Calculations on ZrHf2S6 (C2/m, monoclinic) (biaxial ε∥ = +3%, (001) plane) with PBE+D3(BJ) yield a V/N of 23 A^3/atom.